Crystal & System & Method & Remark & Result \\
\hline
M-TaTbO4 & Tb self-interstitial & r²SCAN with HSE06 band edges & further charges may be stable & number of unpaired spins in the +3 charge state (4f electrons not counted) 0.00; number of unpaired spins in the +2 charge state (4f electrons not counted) 1; number of unpaired spins in the +1 charge state (4f electrons not counted) 0.00; number of unpaired spins in the 0 charge state (4f electrons not counted) 1 \\
M-TaHoO4 & antisite Ho on the Ta sublattice & r²SCAN with HSE06 band edges & further charges may be stable & number of unpaired spins in the 0 charge state (4f electrons not counted) 0.00; number of unpaired spins in the -1 charge state (4f electrons not counted) 1; number of unpaired spins in the -2 charge state (4f electrons not counted) 0.00 \\